According to DD-PBE0 + transition-state theory with r²SCAN prefactors, H interstitial in amorphous In-Ga-Zn-O (In:Ga:Zn = 3:1:2) (structure 7, 168 atoms per cell) (remark: a learned potential made the glass; the activation energy is too high, to judge by measurements) has a lg(D / cm² s⁻¹) at 100 °C for q = +1 of -19.3, a lg(D / cm² s⁻¹) at 200 °C for q = +1 of -15.3, a lg(D / cm² s⁻¹) at 300 °C for q = +1 of -12.7 and a lg(D / cm² s⁻¹) at 400 °C for q = +1 of -10.9.

At the HSE06 (relaxed in HSE06) + transition-state theory with r²SCAN prefactors level, an O vacancy in amorphous In-Ga-Zn oxide (In:Ga:Zn = 5:1:6) (162-atom sample no. 2) (remark: a learned potential made the glass; not checked against measurements; corrected for the glass's own relaxation) shows a log10 of the defect diffusion coefficient in cm²/s at 300 °C, with the Fermi level at the CBM and trapping at charge 0 of -13.5 and a log10 of the defect diffusion coefficient in cm²/s at 400 °C, with the Fermi level at the CBM and trapping at charge 0 of -11.5.

At the HISS + transition-state theory with r²SCAN prefactors level, an O vacancy in amorphous InGaZnO4 (cooled at 3 K/ps) (168-atom sample no. 1) (remark: a learned potential made the glass; not checked against measurements; the highest saddle's energy is only estimated) shows a log10 of the defect diffusion coefficient in cm²/s at 100 °C, with the Fermi level at the CBM and trapping at charge 0 of -25.0, a log10 of the defect diffusion coefficient in cm²/s at 200 °C, with the Fermi level at the CBM and trapping at charge 0 of -19.5, a log10 of the defect diffusion coefficient in cm²/s at 300 °C, with the Fermi level at the CBM and trapping at charge 0 of -15.9 and a log10 of the defect diffusion coefficient in cm²/s at 400 °C, with the Fermi level at the CBM and trapping at charge 0 of -13.5.

At the DD-PBE0 + transition-state theory with r²SCAN prefactors level, oxygen vacancy in amorphous mixed In–Zn oxide, metal ratio In:Zn = 1:2 (structure 5, 156 atoms per cell) (remark: a learned potential made the glass; not checked against measurements; the highest saddle's energy is only estimated) shows a lg(D / cm² s⁻¹) at 100 °C for q = +2 of -15.7, a lg(D / cm² s⁻¹) at 200 °C for q = +2 of -12.7, a lg(D / cm² s⁻¹) at 300 °C for q = +2 of -10.7 and a lg(D / cm² s⁻¹) at 400 °C for q = +2 of -9.4.

At the r²SCAN + transition-state theory level, interstitial H in amorphous In-Ga-Zn oxide (In:Ga:Zn = 2:1:3) (162-atom sample no. 7) (remark: a learned potential made the glass; the activation energy is too high, to judge by measurements) shows a lg(D / cm² s⁻¹) at 100 °C for q = +1 of -17.7, a lg(D / cm² s⁻¹) at 200 °C for q = +1 of -14.3, a lg(D / cm² s⁻¹) at 300 °C for q = +1 of -12.1 and a lg(D / cm² s⁻¹) at 400 °C for q = +1 of -10.5.

At the HSE06 (relaxed in HSE06) + transition-state theory with r²SCAN prefactors level, V_O in amorphous In-Ga-Zn-O (In:Ga:Zn = 3:1:1 at. ratio) (structure 6, 168 atoms per cell) (remark: a learned potential made the glass; not checked against measurements) shows a lg(D / cm² s⁻¹) at 100 °C for q = +2 of -23.5, a lg(D / cm² s⁻¹) at 200 °C for q = +2 of -18.3, a lg(D / cm² s⁻¹) at 300 °C for q = +2 of -14.9 and a lg(D / cm² s⁻¹) at 400 °C for q = +2 of -12.6.

At the HSE06 + transition-state theory with r²SCAN prefactors level, an O vacancy in amorphous Ga-Zn oxide (Ga:Zn = 1:2) (156-atom sample no. 7) (remark: a learned potential made the glass; not checked against measurements; corrected for the glass's own relaxation) shows a lg(D / cm² s⁻¹) at 100 °C for q = +2 of -20.4, a lg(D / cm² s⁻¹) at 200 °C for q = +2 of -16.1, a lg(D / cm² s⁻¹) at 300 °C for q = +2 of -13.4 and a lg(D / cm² s⁻¹) at 400 °C for q = +2 of -11.5.

According to r²SCAN + transition-state theory, interstitial H in amorphous In-Ga oxide (In:Ga = 2:1) (mean over samples) (remark: a learned potential made the glass; the activation energy is too high, to judge by measurements) has a log10 of the defect diffusion coefficient in cm²/s at 100 °C, with the Fermi level at the CBM and trapping at charge -1 of -19.0, a log10 of the defect diffusion coefficient in cm²/s at 200 °C, with the Fermi level at the CBM and trapping at charge -1 of -15.3, a log10 of the defect diffusion coefficient in cm²/s at 300 °C, with the Fermi level at the CBM and trapping at charge -1 of -12.9 and a log10 of the defect diffusion coefficient in cm²/s at 400 °C, with the Fermi level at the CBM and trapping at charge -1 of -11.2.